Simulation summary

Within LAK on r²SCAN geometries, an O atom (bonded to 2 In, 1 Ga and 1 Zn at 1.91 to 2.25 Å) in InGaZnO₄ with an amorphous structure (undefected host, quenched structure no. 2) (remark: such values missed their lab check; a learned potential made the glass) is found to have a ¹⁷O quadrupole coupling C_Q (eQV_zz/h) of -2.37 MHz.
Within r²SCAN+rVV10, one Mn atom on a free-standing 1H-MoTe₂ sheet with an O impurity on one Te site of the upper surface (at the lowest-energy site) is found to have a height above the mid-plane of the sheet of 1.22 Å, an atoms-in-molecules (AIM) charge on Mn of 0.78 e, a Hirshfeld magnetic moment of Mn of 3.29 μB, a M_tot of 3 μB, a nearest-neighbour Mn–O distance of 1.81 Å and a nearest-neighbour Mn–Mo distance of 2.39 Å.
Within r2SCAN, Cl on a Co site at the Σ5 (310)[001] symmetric tilt grain boundary of CaF2-type CoSi₂ (one solute per 0.89 nm² of GB, occupying the Co site that is most compressed) (remark: not checked against measurements) is found to have an E_seg relative to a substitutional site in bulk CoSi₂ (negative if bound) of 1.22 eV.
Within HISS, V_O + N near the interface of a-Al₂O₃ on a-InGaZn₄O₇ (d_int = 6.4 Å (in a-InGaZn₄O₇, from interface #1)) (remark: one site in one model; includes a wider rearrangement of the stack; not checked against measurements) is found to have a dissociation energy for release of a free N atom, defect charge q = +1 in both initial and final states of 3.51 eV.